Simulation summary

At the HISS level, an O dangling bond (backed by one Hf) near the interface of amorphous HfO2 on monolayer WSe2 (1.3 Å into the amorphous HfO2 from interface 1) (remark: one site in one model; a metastable level in HSE06; the same calculation in HSE06 missed its lab check) shows a transition level above valence band of monolayer WSe2 (+1/0) of 0.29 eV and a transition level above valence band of monolayer WSe2 (0/-1) of 0.18 eV.